Calculated properties

According to HSE06, the ordered Mg0.5Cd0.5Se(01-18) surface in No. 160 (top layer MgCdSe2, then MgCdSe2, from the bulk band edges) has an IP of 6.43 eV.